First-principles data

AlTaB in No. 63 / SG4 / DOS within ~0.4 eV of EF: 0.352 states/eV per atom
Pt3C in R-3c / MS-B86bl / DOS within ~0.4 eV of EF: 0.471 states/eV per atom
Sn2GePb9 in No. 156 / LDA / DOS within ~0.4 eV of EF: 0.258 states/eV per atom / polycrystalline shear modulus in the Voigt-Reuss-Hill approximation: 15.22 GPa / modulus of elasticity (Hill average): 40.28 GPa / C11: 58.12 GPa / C12: 28.02 GPa / C13: 25.47 GPa
Hf3Sr3Sb2P4 in No. 2, same cell size and shape as Ba3Hf3Sb2P4 / r2SCAN / DOS within ~0.4 eV of EF: 0.151 states/eV per atom